Computed values

Co3(AsO4)2 [P21/c] / r2SCAN+U / minimum As–O interatomic distance: 1.68 Å / minimum Co–O interatomic distance: 2.00 Å
La$_{3}$NSi [Pnma] / r2SCAN+rVV10 / lanthanum 5d density of states at the Fermi energy per eV per lanthanum atom: 1.11 / lanthanum 4f density of states at the Fermi energy per eV per lanthanum atom: 0.095 / silicon 3p density of states at the Fermi energy per eV per silicon atom: 0.21 / nitrogen 2p density of states at the Fermi energy per eV per nitrogen atom: 0.053
HfMnNa$_{2}$Te$_{4}$ [P2/m] / r2SCAN+rVV10 / average spin moment per Mn atom including induced moments: 5 μ_B
Bi$_{2}$GaSc$_{6}$ [P-62m] / r²SCAN / λ$_{dip}$ (reflectance): 500 nm / dip reflectance: 37 %
MgSnTa [P4/nmm] / r²SCAN / Ta 5d electron count per atom (filled states): 4.2 / tantalum 5d band centre (filled states only, Fermi level at zero): -1.82 eV / Sn 5s electron count per atom (filled states): 1.5 / tin 5s band centre (filled states only, Fermi level at zero): -7.56 eV / Sn 5p electron count per atom (filled states): 3.5 / tin 5p band centre (filled states only, Fermi level at zero): -2.54 eV
Sr2NiAuN [P4/mmm] / HSE / computed electronic band gap: 0.0 eV
Ag$_{14}$AuPt [Amm2] / r²SCAN / heat of formation: 0.0 eV/atom
CaNiSi3 [I4mm] / r²SCAN / volume: 16 A^3/atom
Al$_{2}$GePtSr [I4mm] / r²SCAN / worst-axis ρ$_{0λ}$: 25.7 ×10⁻¹⁶ Ω m²
Mg$_{2}$S$_{8}$Sc$_{3}$Ti [R-3m] / r²SCAN / average spin moment per Ti atom including induced moments: 1 μ_B
F$_{6}$GdNa$_{2}$ [P321] / r²SCAN / minimum Gd–F interatomic distance: 2.29 Å / minimum Na–F interatomic distance: 2.30 Å
Ba$_{4}$Bi$_{3}$ [I-43d] / r2SCAN+rVV10 / EFG V$_{zz}$ (Ba): -5.17 ×10²¹ V/m² / asymmetry parameter η of the Ba EFG tensor: 0.00 / unsigned quadrupole coupling constant (QCC) of Ba: 29.5 MHz / highest NQR transition frequency for Ba: 14.7 MHz / EFG V$_{zz}$ (Bi): 5.66 ×10²¹ V/m² / asymmetry parameter η of the Bi EFG tensor: 0.00